Sn on the Al site at the Σ3 (112)[1-10] symmetric tilt grain boundary of CsCl-type NiAl, number of solute atoms per unit GB area = 2.49 nm⁻²
functional: r²SCAN
shortest Sn-Ni contact: 2.54 Å
shortest Sn-Al contact: 2.96 Å
Sn solute Bader net charge: 0.14 e
grain boundary expansion relative to the clean boundary, measured along the boundary normal: 0.10 Å